Calculated properties

[r2SCAN] Ru in P6_3/mmc, hexagonal, germanium on the ruthenium sublattice at the γus configuration for (0001) slip by 1/3[1-100] (remark: not checked against measurements; the reference site may not be converged): segregation energy (on the site nearest the fault plane, negative if bound) = -0.615 eV, change in the fault energy per 1% of sites (estimated for a dilute random solution) = -23.6 mJ/m²
[PBEsol on r2SCAN+rVV10 geometries] 180° domain wall parallel to (11-20) in Al0.083Ga0.917N (wurtzite, P6_3mc), the armchair inversion boundary, one random arrangement of 240 sites (remark: not checked against measurements): wall energy = 362 mJ/m², mean barrier for the wall to move one step, held flat = 306 mJ/m²